MACE-MPA-0 (machine-learned potential) gives a (001) slab of HT-clinoenstatite MgSiO3 (9.8 Å thin film) a specific surface energy of 1.1 J m-2.
HSE03 gives a (110) slab of Nb4CrN5 (I4/mmm, no. 139) (8.6 Å thin film) (remark: not the ground state) a theoretical bandgap energy of 0.0 eV.
PET-OMat-S (machine-learned potential) gives a neutral N vacancy (V_N) (next to 3 Hf and 3 Ta) in Hf2TaNbN4 (P3m1, no. 156) (vs. pure elements, 32 atoms/cell) an E_f of 2.9 eV.
LDA predicts that MgCo6Si5Ge (P-6m2, no. 187) (remark: doubtful: it includes the strain energy of another functional's geometry) has a heat of formation of -0.4 eV per atom.
PET-OMat-S (machine-learned potential) predicts that Ta4CuPt3Al8 (Immm, no. 71) has a heat of formation of -0.2 eV per atom.
PBEsol predicts that a neutral Br vacancy (V_Br) in PbFCl-type CaFBr (24-atom simulation cell) has a theoretical largest energy gap near the Fermi level of 3.405 eV and a theoretical gap between the highest occupied and lowest unoccupied levels of 0.195 eV.
PBE gives a (10-10) slab of InN (approximately 12 Å thick, with Ga on the outermost In sites) a VBM depth below vacuum of 5.4 eV.
HSE06@PBE gives a (010) slab of sanmartinite (ZnWO4) (11.6 Å thin film) a VBM depth below vacuum of 8.5 eV.